Computed values

DFT-PBEsol gives Mo1 W1 [Imma] a density of states N(E) averaged over approximately EF ± 0.2 eV of 0.527 states/eV per atom.
DFT-PBE gives Au1 Ge2 Sb1 Te5 [P3m1] a density of states N(E) averaged over approximately EF ± 0.2 eV of 0.643 states/eV per atom.
DFT (LDA) predicts that ZnIn2 [I4/mcm] has a density of states N(E) averaged over approximately EF ± 0.2 eV of 0.400 states/eV per atom.
DFT-PBE predicts that a (010) film of CoFe (about 8 Å thick ({110} on the underlying cubic axes), with Ru for the outermost Fe) has a density of states N(E) averaged over approximately EF ± 0.2 eV of 1.265 states/eV per atom, a spin polarization P close to the Fermi level of -36.52 % and a maximum local spin moment of 2.593 Bohr magnetons.